With r2SCAN+rVV10, we obtain for the etch step (*O)(*Si)(*SiH)SiF + HF(g) + H2O(g) → (*O)(*SiH)SiF2 + *SiH + H2O(g) (HF breaking the Si-Si back bond, with H2O as the proton's relay; O inserted in one of its back bonds) on (100) silicon with a 2×1 dimer reconstruction and every dimer atom singly H-terminated (in-plane cell area of 1.18 nm²) (remark: its k-points omit Γ, so the gap may be too wide; the saddle covers only a later part of the step) a calculated gap of the thin slab with its surface states (at the transition state) of 1.53 eV. With HSE06-D3(BJ)//r2SCAN+rVV10, we obtain for the etch step (*O)2SiF2 + HCl(g) + NH3(g) → (*O)SiClF2 + *OH + NH3(g) (HCl breaking the Si-O back bond, with NH3 as the proton's relay; once the site has reacted with 1 HF) on amorphous SiO2 surface with a coverage of 4.1 OH/nm² (1.45 nm² slab cell, reaction at the Si with starting bonds of 1.57 and 1.58 Å to F and 1.60 and 1.61 Å to O, of which the 1.61 Å one is cleaved) (remark: one patch of a glass that a learned potential made; one site of one small amorphous model; the saddle covers only a later part of the step; the surface is metastable, as it has a lower form) a calculated gap of the thin slab with its surface states (at the transition state) of 7.00 eV.